* InGaZnO4 (amorphous, quench rate = 270 K/ps), Zn atom (bonded to 4 O at 1.93 to 2.06 Å), undefected host, quenched structure no. 6: r2SCAN with semicore states (remark: such values missed their lab check; a learned potential made the glass) quadrupole coupling C_Q of ⁶⁷Zn 41.0 MHz